First-principles data

* reaction Ir(C2H4)2(Cp)* + H* → Ir(C2H4)2* + CpH* on Ir(211): RPBE//rev-vdW-DF2 (remark: the path may rise further; a lower path, on which other bonds change too, may exist; only an estimate, as no saddle converged) E_a relative to separately adsorbed reactants 1.04 eV
* step in which adsorbed CHC(CF3)O and adsorbed O react to give adsorbed CC(CF3)O and adsorbed OH on Ru(0001): optB88-vdW//rev-vdW-DF2 (remark: the same calculation in rev-vdW-DF2 missed its lab check) E_a relative to separately adsorbed reactants 1.63 eV
* adsorbate reaction BCl* + H* ⟶ HCl* + B* on the (321) surface of molybdenum: RPBE//rev-vdW-DF2 (remark: only an estimate, as no saddle converged) E_a relative to separately adsorbed reactants 2.99 eV
* step in which adsorbed CH2C(O)CHC(C)O and adsorbed O react to give adsorbed CHC(O)CHC(C)O and adsorbed OH on Rh(211): rev-vdW-DF2 (remark: this method missed its lab check) E_a relative to separately adsorbed reactants 1.75 eV
* step in which adsorbed CCCHCCHO and adsorbed O react to give adsorbed CCCHCCO and adsorbed OH on Cu(111): RPBE//rev-vdW-DF2 E_a relative to separately adsorbed reactants 1.22 eV
* Si2H6* + Cl* → SiH3SiH2* + HCl* on the Si-terminated (10-11) surface of hexagonal MoSi2: r2SCAN+rVV10//rev-vdW-DF2 (remark: the same calculation in rev-vdW-DF2 missed its lab check) E_a relative to separately adsorbed reactants 1.81 eV
* the reaction CH3CN* + O* → CH2CN* + OH* on W(110): RPBE//rev-vdW-DF2 E_a relative to separately adsorbed reactants 2.01 eV
* reaction Ni(Cp)* + H* → Ni* + CpH* on Ni/Si-terminated NiSi(111): RPBE//rev-vdW-DF2 (remark: the saddle is only one stage's, and another may be higher; DFT didn't follow the whole path) E_a relative to separately adsorbed reactants 1.63 eV
* the reaction RuH2* + H* → RuH* + H2* on Ru/Si-terminated CsCl-type RuSi(110): optB88-vdW//rev-vdW-DF2 (remark: the same calculation in rev-vdW-DF2 missed its lab check; the path may rise further; only an estimate, as no saddle converged) E_a relative to separately adsorbed reactants 0.62 eV
* reaction Ni(CH2CHCH2)* + H* → Ni* + CH3CHCH2* on Ni-terminated δ-Ni2Si(100) (axes b < a < c): RPBE//rev-vdW-DF2 (remark: the saddle is only one stage's, and another may be higher; DFT didn't follow the whole path) E_a relative to separately adsorbed reactants 0.47 eV